Computed values

formula & symmetry & case & method & total energy with respect to the C222 configuration with 67% unlike-atom pairs [meV atom⁻¹] \\
\hline
TiSi$_{2}$O$_{6}$ & C222 & P2 order with 33% unlike pairs & MACE-MPA-0 (machine-learned potential) & 13.09 \\